Calculated properties

Crystal	Symmetry	Case	Theory	Remark	Result
CsRbAgCl7	I-4m2	-	hybrid DFT (HSE06)	doubtful: it includes the strain energy of another functional's geometry	formation energy referenced to the I4/mmm phases of Cs2AgCl7 and Rb2AgCl7 0.499 meV/atom
Cs2AuGaH6	Cm	-	PET-OMat-S (machine-learned potential)	doubtful: it relaxed to a cell whose proportions differ from the given one's by over 8%	E_f -0.23 eV atom⁻¹
BaAu2O4	I4_1/a	+2.4% uniaxial strain along [001], other dimensions held	hybrid DFT (HSE06)	-	computed E_gap 2.93 eV
FeMo2Mn	F-43m	-	RPA@PBEsol	doubtful: it includes the strain energy of another functional's geometry	E_f 0.12 eV atom⁻¹